DFT results

When the (010) surface of LuSeO3F in P21/m (6.9 Å film) is calculated with HISS, the calculated E_gap is 6.6 eV.